First-principles data

## ferroelectric LiNbO3 in R3c, S_O center
r2SCAN meta-GGA results
remark: this charge state isn't settled
distance between S and its nearest neighbor Li in the -1 charge state: 2.20 angstrom
S off-site displacement, q = -1: 0.36 angstrom